First-principles data

Q: What does DFT-HSE06 give for a Ge dangling-bond center with three Ge-O back bonds near the interface of nitrided GeO2 on (001)-oriented Ge (5.1 Å into the amorphous GeO2 from interface 1, total charge 0, reaction: Ge• + H2O → Ge-OH + H) (remark: one path at one site in one model; the released atom ends up bonded, not free; an end point may not be fully relaxed; more than one step, with one saddle converged; not checked against measurements)?
A: The ΔE_TS vs. DB⁰ + H2O(g) is 1.56 eV.

Task: estimate the DFT-HSE06 result for a Si dangling bond back-bonded to three C atoms near the interface of SiO2 on the polar faces of 4H-SiC (model 3) (0.6 Å into the 4H-SiC from interface 1, the Si face, (0001), of 4H-SiC against SiO2, total charge 0, reaction: Si• + H2O → Si-OH + H) (remark: one path at one site in one model; the released atom ends up bonded, not free; the top is that of the reactants' approach, before the bond breaks; not checked against measurements).
Answer: ΔE_TS vs. DB⁰ + H2O(g) 0.12 eV